First-principles data

| formula | symmetry | system | functional | remark | result |
|---|---|---|---|---|---|
| low-density amorphous InGaZnO₄ (5.24 g/cm³) | - | Ga atom (bonded to 4 O at 1.80 to 1.92 Å), pristine, quenched model 8 | r2SCAN with semicore states | such values missed their lab check; a learned potential made the glass | ⁷¹Ga C_Q -20.5 MHz |
| the gas-phase oxidative addition IrCl(CO)2 + HCl → IrHCl2(CO)2 | - | - | transition-state theory with Eckart tunneling on ωB97M-V//ωB97X-D3(BJ) | this method missed its lab check on rates; overstated, as the saddle lies below the reactants; may be far slower at low pressure | common logarithm of the limiting high-pressure reaction probability per collision at 100 °C -1.0; common logarithm of the limiting high-pressure reaction probability per collision at 200 °C -1.6; common logarithm of the limiting high-pressure reaction probability per collision at 300 °C -2.0; common logarithm of the limiting high-pressure reaction probability per collision at 400 °C -2.3 |
| the (41-54) twin boundary in WC-type TaN | - | - | DFT-PBEsol | not checked against measurements; a lower structure may exist | specific grain boundary energy 3.470 J/m2 |
| the reaction CH2CCHC* → CHCCHC* + H* on Ru(0001) | - | - | RPBE//rev-vdW-DF2 | - | activation energy from the adsorbed reactant 0.51 eV |
| amorphous In-Zn-O with In:Zn = 1:3 | - | O atom (bonded to 1 In and 3 Zn at 1.96 to 2.13 Å), pristine, quenched model 1 | LAK on r2SCAN geometries | such values missed their lab check; a learned potential made the glass | C_Q (e²qQ/h) of ¹⁷O -3.38 MHz |
| the gas-phase ion-pair formation e⁻ + AlH(SH) → AlH⁺ + SH⁻ + e⁻ | - | - | B2GP-PLYP-D3(BJ)//ωB97X-D3(BJ) | not checked against measurements | Eth (thermochemical, 0 K) 8.57 eV |
| polar Pca2₁ ZrO₂ with cation-site fractions of 3.12% Sr and 3.12% Mo | - | fully relaxed, single Zr₃₀SrMoO₆₄ SQS | DFT-r2SCAN | not checked against measurements | bulk modulus (Voigt–Reuss–Hill average) 156 GPa; VRH shear modulus 93 GPa |
| pre-reactive complex for the protonolysis reaction BBr₃ + N₂H₄ → BBr₂NHNH₂ + HBr in the gas phase | - | spin-zero state | ωB97M-V//ωB97X-D3(BJ) | not checked against measurements | relative enthalpy ΔH at 298 K (isolated reactants taken as zero) -141.9 kJ/mol |
| bare RuAl (110) substrate | - | S atom (bonded to 2 Ru and Al of the surface) of reacted COS (split into CO (on Ru) and S (on Al and Ru)), adsorption density 1.00 nm⁻² | r2SCAN+rVV10 | other products may be lower | smallest r(S–Ru) to a substrate atom 2.26 Å; longest adsorbate–surface S–Ru bond 2.27 Å; interatomic distance of the S-Al bond (adsorbate to substrate) 2.38 Å; height h above the top non-H atom of the adsorbate-free slab 1.7 Å |
| free-standing (101) slab of polar orthorhombic (Pca21) HfO₂ with 4 cation layers | - | polarization along c, per 36 Å² cell: 3 H₂O on each side, 1 H⁺ removed from the positive side and added to the negative side | one-shot HSE06 on r2SCAN+rVV10 orbitals and geometries | not checked against measurements | surface energy γ (mean of both faces, relative to the crystal and free H2O at 0 K) -0.03 J/m2; relative energy (references: bulk monoclinic P21/c and free H₂O, 0 K) 53.4 meV per cation; bulk energy of the parent phase with respect to monoclinic P21/c bulk 71.9 meV per cation; ΔE per cell for H₂O uptake by the bare film (ΔE < 0 is favorable) -8.292 eV |
| SiO adsorbed on Si-terminated CoSi2(111) | - | - | r2SCAN+rVV10//rev-vdW-DF2 | the same calculation in rev-vdW-DF2 missed its lab check on binding energies | ΔG_ads (harmonic approximation, 200 °C, 10 Pa) -1.60 eV; ΔG_ads (harmonic approximation, 300 °C, 10 Pa) -1.35 eV; ΔG_ads (harmonic approximation, 400 °C, 10 Pa) -1.10 eV |
| gaseous BH2I⁺ | - | doublet, cation of: iodoborane | ωB97X-D3(BJ) | - | zero-point energy 0.523 eV |
| gaseous Co(SiCl3)(CO)3⁻ | - | doublet, anion of: tricarbonyl(trichlorosilyl)cobalt | ωB97X-D3(BJ) | - | zero-point energy 0.834 eV |
| beta-Si3N4 | P63/m | Ge on Si's site, charge -2, atom: Ge with 3 N at 1.94 to 2.01 Å, part of the defect | r2SCAN ΔSCF | such values missed their lab check | Ge 2p binding energy minus that of germanium substituting for silicon in charge state 0 -2.76 eV; initial-state contribution to the Ge 2p core-level shift relative to substitutional Ge on the Si site in charge state 0 -2.66 eV; Ge 2p XPS shift due to final-state effects (referenced to germanium substituting for silicon in the 0 charge state) -0.10 eV |
| gas-phase dissociative electron attachment e⁻ + BCl(OtBu) → BCl + OtBu⁻ | - | - | PBE0-D3(BJ)//ωB97X-D3(BJ) | not checked against measurements | Eth (thermochemical, 0 K) 2.73 eV |
| O atom adsorbed on Ir(111) at an O precoverage of 7.4 nm⁻² | - | cell cross-section 1.61 nm^2 | r2SCAN+rVV10//rev-vdW-DF2 | the same calculation in rev-vdW-DF2 missed its lab check on clean surfaces | formation energy relative to H₂O(g) and H₂(g) 1.12 eV |